DFT results

formula	system	functional	remark	quadrupole coupling C_Q of ²H [MHz]	field-gradient asymmetry η
amorphous Ga-Zn oxide (Ga:Zn = 5:1)	H atom (of a hydroxyl; nearest O at 0.997 and 1.68 Å; its O has Ga at 2.08 Å (which has 6 O), Zn at 2.08 Å (3 O), Ga at 2.18 Å (5 O)) at interstitial H (charge -1; as a hydroxyl; nearest metals Zn at 2.2 Å, Ga at 2.6 Å, Ga at 2.7 Å, Ga at 2.8 Å and Ga at 2.9 Å)	HSE06 on r2SCAN geometries	such values missed their lab check, which had only other elements; a learned potential made the glass; metals trap two of the electrons; includes a lasting rearrangement of the glass	0.201	0.06
low-density a-InGaZnO₄ model with ρ = 5.24 g·cm⁻³	H atom (neighbours Zn at 1.54 Å (which has 3 O); nearest O at 2.44 and 2.61 Å) at an O vacancy with one H 2.5 Å away (charge -1; as H on metal; the missing O was bonded to 2 In and 2 Zn; the metals nearest to the vacant site are In at 1.7 Å, Zn at 1.8 Å, In at 2.1 Å, Zn at 2.3 Å and Ga at 3.4 Å)	HSE06 on r2SCAN geometries	such values missed their lab check, which had only other elements; a learned potential made the glass; it may ionize in a larger cell; metals trap two of the electrons, and in HSE06 such forms are almost never as stable as charge +1	0.073	0.04
amorphous In-Zn oxide (In:Zn = 2:1)	H atom (neighbours Zn at 1.70 Å (which has 4 O), Zn at 1.74 Å (4 O), In at 2.39 Å (3 O); nearest O at 2.74 and 2.82 Å) at an O vacancy holding one H (charge -1; as H on metal; the missing O was bonded to 2 In and 1 Zn; nearest metals In at 1.4 Å, In at 2.0 Å, Zn at 3.1 Å, Zn at 3.2 Å and In at 3.7 Å)	LAK on r2SCAN geometries	such values missed their lab check, which had only other elements; a learned potential made the glass; metals trap two of the electrons, and in HSE06 such forms are almost never as stable as charge +1; includes a lasting rearrangement of the glass; the sign means little, as η is near 1	-0.042	0.95
amorphous In-Ga-Zn oxide (In:Ga:Zn = 2:1:1)	H atom (of a hydroxyl; nearest O at 0.972 and 2.41 Å; its O has Zn at 2.08 Å (which has 4 O), In at 2.17 Å (6 O), Zn at 2.21 Å (6 O)) at interstitial H (charge +1; as a hydroxyl; nearest metals Zn at 2.5 Å, In at 2.6 Å, Zn at 2.7 Å, Ga at 2.9 Å and Zn at 2.9 Å)	LAK on r2SCAN geometries	such values missed their lab check, which had only other elements; a learned potential made the glass; includes a lasting rearrangement of the glass	0.283	0.06
amorphous In-Ga-Zn oxide (In:Ga:Zn = 2:1:3)	H atom (neighbours In at 1.77 Å (which has 4 O); nearest O at 2.39 and 2.48 Å) at interstitial H (charge -1; as H on metal; nearest metals In at 1.8 Å, Zn at 2.4 Å, Zn at 2.5 Å, In at 2.8 Å and Zn at 3.0 Å)	LAK on r2SCAN geometries	such values missed their lab check, which had only other elements; a learned potential made the glass; usually not the lowest form at this charge	0.053	0.04
amorphous In-Zn-O with In:Zn = 1:3	H atom (of a hydroxyl; nearest O at 1.005 and 1.64 Å; its O has Zn at 2.04 Å (which has 4 O), Zn at 2.07 Å (4 O), In at 2.31 Å (6 O)) at interstitial H (charge +1; as a hydroxyl; nearest metals Zn at 2.2 Å, Zn at 2.5 Å, In at 2.7 Å, In at 2.8 Å and Zn at 2.8 Å)	HSE06 on r2SCAN geometries	such values missed their lab check, which had only other elements; a learned potential made the glass	0.185	0.04
amorphous indium gallium zinc oxide with an atomic ratio of In:Ga:Zn = 2:1:2	H atom (neighbours In at 1.90 Å (which has 5 O); nearest O at 2.28 and 2.56 Å; H at 1.264 Å) at two interstitial H from a split H2 (charge 0; as one H on metal and a hydroxyl; the metals nearest to either H are In at 1.9 Å, Zn at 2.4 Å, Zn at 2.4 Å, Zn at 2.5 Å and Zn at 2.5 Å)	LAK on r2SCAN geometries	such values missed their lab check, which had only other elements; a learned potential made the glass	0.037	0.73
amorphous indium gallium zinc oxide with an atomic ratio of In:Ga:Zn = 3:1:2	H atom (neighbours Zn at 1.67 Å (which has 3 O), In at 1.87 Å (5 O); nearest O at 2.31 and 2.60 Å) at an O vacancy with one H 4.0 Å away (charge -1; as H on metal; the missing O was bonded to 2 In and 2 Zn; the metals nearest to the vacant site are In at 1.3 Å, In at 1.7 Å, In at 2.8 Å, Zn at 3.8 Å and Ga at 3.8 Å)	HSE06 on r2SCAN geometries	such values missed their lab check, which had only other elements; a learned potential made the glass; metals trap two of the electrons, and in HSE06 such forms are almost never as stable as charge +1	0.079	0.16
amorphous-phase Ga₂O₃	H atom (neighbours Ga at 1.56 Å (which has 4 O); nearest O at 2.52 and 2.63 Å) at an O vacancy with one H 3.0 Å away (charge -1; as H on metal; the missing O was bonded to 3 Ga; the metals nearest to the vacant site are Ga at 1.0 Å, Ga at 1.8 Å, Ga at 2.5 Å, Ga at 3.0 Å and Ga at 3.2 Å)	LAK on r2SCAN geometries	such values missed their lab check, which had only other elements; a learned potential made the glass; metals trap two of the electrons; includes a lasting rearrangement of the glass	0.075	0.09
amorphous In-Ga-Zn oxide (In:Ga:Zn = 3:2:1)	H atom (neighbours In at 1.88 Å (which has 5 O), In at 1.94 Å (4 O); nearest O at 2.53 and 2.71 Å) at an O vacancy holding two H (charge +2; as one H on metal and a hydroxyl; the missing O was bonded to 2 In and 1 Ga; nearest metals In at 2.0 Å, In at 2.1 Å, Ga at 2.8 Å, Ga at 3.0 Å and Ga at 3.4 Å)	HSE06 on r2SCAN geometries	such values missed their lab check, which had only other elements; a learned potential made the glass	0.061	0.25
amorphous In-Ga-Zn oxide (In:Ga:Zn = 10:1:1)	H atom (neighbours In at 1.90 Å (which has 5 O), In at 2.00 Å (3 O); nearest O at 2.58 and 2.67 Å) at an O vacancy with one H 2.1 Å away (charge -1; as H on metal; the missing O was bonded to 3 In and 1 Zn; the metals nearest to the vacant site are In at 1.6 Å, In at 1.8 Å, Zn at 2.4 Å, In at 2.8 Å and In at 3.5 Å)	DFT-r2SCAN	such values missed their lab check, which had only other elements; a learned potential made the glass; it may ionize in a larger cell; metals trap two of the electrons, and in HSE06 such forms are almost never as stable as charge +1	0.055	0.15
amorphous In-Ga-O with In:Ga = 1:1	H atom (neighbours Ga at 1.77 Å (which has 4 O), In at 2.14 Å (5 O), In at 2.30 Å (6 O); nearest O at 2.39 and 2.44 Å) at interstitial H (charge -1; as H on metal; nearest metals Ga at 1.8 Å, In at 2.1 Å, In at 2.3 Å, In at 3.0 Å and Ga at 3.3 Å)	HSE06 on r2SCAN geometries	such values missed their lab check, which had only other elements; a learned potential made the glass; usually not the lowest form at this charge	0.034	0.78